Calculated properties

With ωB97M-V//ωB97X-D3(BJ), we obtain for gaseous Ru(MeCp)(dmpd) (name: (2,4-dimethylpentadienyl)(methylcyclopentadienyl)ruthenium) (remark: not checked against measurements) an IE_v of 6.98 eV and an adiabatic IP of 6.54 eV.
Calculations on the splitting of Si(OH)3-OAs(OH)2 (model cluster for arsenic-doped oxide) at its Si–O bond with H3PO4 as the etchant in aqueous medium (3 further explicit waters, etchant at 1 mol/L, associative path) with LC-ωPBE-D3(BJ)/SMD//B3LYP-D4 (remark: this method missed its lab check) yield a Gibbs free energy of activation ΔG‡ at 25 °C for the greatest climb from the reactants or any previously reached minimum of 63.2 kJ/mol and a lg(k/s⁻¹) per bond from Eyring theory at 25 °C and c(etchant) = 1 mol/L of 1.7.